Computed values

We ran HSE03 on a nanosheet of YTeBr (No. 59) (1L) and found that its ionization energy is 5.9 eV. We ran HSE on a (100) film of HgZnSe2 (about 11 Å thick ({10-10} on the underlying hexagonal axes), with S for the outermost Se) and found that its ionization energy is 6.2 eV. When the (110) surface of K5AuI4 (I4/mmm) (13.9 Å film) is calculated with LDA, the ionization energy is 5.4 eV. When the (1 0 0) face of Cd$_5$S$_4$Se (No. 82) (13.9 Å thick film) is calculated with HSE, the ionization energy is 6.4 eV. We ran GGA-PBEsol on the (11-20) surface of CaSn2Te3 (P-3m1) (8.9 Å film) and found that its ionization energy is 4.5 eV. When the (010) surface of MgCd4SeTe4 (Cm) (9.1 Å film) is calculated with LDA, the ionization energy is 5.7 eV. We ran rVV10 on a nanosheet of PbCdBr$_2$I$_2$ (No. 12) (1L) and found that its ionization energy is 6.6 eV. When the (0 0 1) face of zinc vanadium oxide ZnVO$_3$ (No. 2) (10.0 Å thick film) is calculated with vdW-DF-C09, the ionization energy is 4.4 eV. When the (1 0 0) face of barium tin niobium oxide BaSnNb$_2$O$_8$ (No. 12) (9.0 Å thick film) is calculated with r²SCAN, the ionization energy is 6.2 eV. We ran GGA-PBEsol on the (1 0 0) face of Mg$_2$ZnSSe$_2$ (No. 36) (6.2 Å thick film) and found that its ionization energy is 5.8 eV. We ran LDA on the (0 1 0) face of Ti$_2$N$_2$O (No. 36) (9.0 Å thick film) and found that its ionization energy is 5.1 eV. When the (1 0 0) face of strontium zinc antimonide Sr$_2$ZnSb$_2$ (No. 36) (9.2 Å thick film) is calculated with r²SCAN+D3(BJ)-ATM, the ionization energy is 3.8 eV. We ran r²SCAN on the (1 1 0) face of AcSCl (No. 216) (22.1 Å thick film) and found that its ionization energy is 5.2 eV. When the (0 1 0) face of barium tungsten nitride BaWN$_3$ (No. 12) (7.7 Å thick film) is calculated with GGA-PBEsol, the ionization energy is 3.0 eV. When the (0 1 0) face of gadolinium niobium oxide GdNbO$_4$ (No. 13) (10.9 Å thick film) is calculated with HSE, the ionization energy is 8.0 eV. Experiment gives ZnSe (F-43m) an ionisation energy of 6.82 eV (vacuum-cleaved surface). We ran rMS-RPBEl on the (11$\bar{2}$0) face of zinc selenide ZnSe (No. 160) (8.0 Å thick film) and found that its ionization energy is 5.8 eV.